r²SCAN+rVV10 run on isolated slab with 8 metal-atom layers built from bulk ferroelectric Pca21 ZrO₂ in the (011) orientation, polar axis c, 1×2 cell, with 1 × (F⁻ added on the positive face and O replaced by F on the negative face) per 76 Å² cell (remark: not checked against measurements; includes the effect of the field from its faces' net charge; it may have no barrier to the lower form; only metastable) finished: half the slab's total excess 2D stress along the 5.27 Å lattice vector (tensile positive) = -0.48 N/m, half the slab's total excess 2D stress perpendicular to the 5.27 Å lattice vector (tensile positive) = 3.23 N/m, absolute off-diagonal in-plane component of the excess stress tensor per face, with one axis along the 5.27 Å cell edge = 1.02 N/m